## monoclinic ZrO<sub>2</sub> (P2<sub>1</sub>/c, No. 14), rhodium on the zirconium site (Rh<sub>Zr</sub>), charge +1, spin 1, about C1 symmetry, nucleus: Zr with 7 O at 2.03 to 2.32 Å, 3.45 Å from the atom with the most spin
r2SCAN on HSE06 geometries results
remark: hardly checked against measurements for such a metal; the isotropic part is numerically unsure by about 3 MHz; the isotropic part lacks core polarization; in a test radical the isotropic part was over 25% off the all-electron value
⁹¹Zr Fermi contact term A<sub>iso</sub>: -4.16 MHz

## HfZrO4 (Pc), Ag on Hf's site, polar orthorhombic phase, Hf and Zr in alternate (001) planes, charge -2, spin 1/2, about C1 symmetry, nucleus: Zr with 7 O at 2.05 to 2.24 Å, 3.44 Å from the atom with the most spin
DD-PBE0 on HSE06 geometries results
remark: hardly checked against measurements for such a metal; the isotropic part is numerically unsure by about 3 MHz; the isotropic part lacks core polarization
⁹¹Zr Fermi contact term A<sub>iso</sub>: 2.64 MHz